DFT results

## a-InGaZnO$_4$ obtained at a quenching rate of 3 K ps⁻¹, Ga atom (bonded to 5 O; 3.94 Å from the defect) at an O vacancy (charge 0; the missing O was bonded to 1 In, 1 Ga and 2 Zn; nearest metals Ga at 1.6 Å, Zn at 1.9 Å, Zn at 2.5 Å, In at 2.5 Å and Ga at 3.5 Å)
LAK on r2SCAN geometries results
remark: such values missed their lab check; a learned potential made the glass
gallium-71 quadrupolar coupling C_Q: 18.7 MHz